With DFT (PBEsol), we obtain for the scandium gallium oxide ScGaO₃ in R3c ([0001] axis strained uniaxially by -2%) a mean lateral strain ε_lat of 0.468 %.

With DFT (PBE), we obtain for Mg₈S₇Se in P3m1 ([1-100] axis strained uniaxially by -1%) a mean lateral strain ε_lat of 0.337 %.

Calculations on GeScInSe4 in I-4m2 (-2% uniaxial strain along [001]) with DFT (PBEsol) yield a mean lateral strain ε_lat of 0.323 %.

With DFT (PBEsol), we obtain for Pb₁₁Bi intermetallic in Pmm2 ([001] axis strained uniaxially by -1.6%) (remark: doubtful: the k-mesh, or the interpolation on it, may be too coarse) a mean lateral strain ε_lat of 0.455 %.

With DFT (PBE), we obtain for Zn4SeTe3 in R3m (-1.5% uniaxial strain along [0001]) a mean lateral strain ε_lat of 0.352 %.

Calculations on the copper indium aluminum oxide Cu₂InAlO₄ in P-3m1 ([0001] axis strained uniaxially by -0.5%) with DFT (PBE) yield a mean lateral strain ε_lat of 0.186 %.

Calculations on BiSbTe₃ in R3m ([11-20] axis strained uniaxially by -0.75%) with PBE+D3(BJ) yield a mean lateral strain ε_lat of 0.243 %.

With DFT (PBE), we obtain for TaNbCN in P-6 ([0001] axis strained uniaxially by +2%) a mean lateral strain ε_lat of -0.424 %.